Computed values

compound, symmetry, method, bulk modulus [GPa]
sulvanite-type copper vanadium telluride, -, r²SCAN, 34
nickel(III) oxide (Ni2O3), "R-3c, No. 167", r²SCAN, 235
Pt4Rh5, "I4/mmm, No. 139", r²SCAN, 279
MgLa3O, "Pm-3m, No. 221", r²SCAN, 58